Computed values

Within GGA-PBEsol, ordered Sc0.5In0.5N (space group R3m) is found to have a cell volume per atom of 15 Å^3/atom. WTa5 (space group P-1) was studied in HSE, where its cell volume per atom equals 18 Å^3/atom.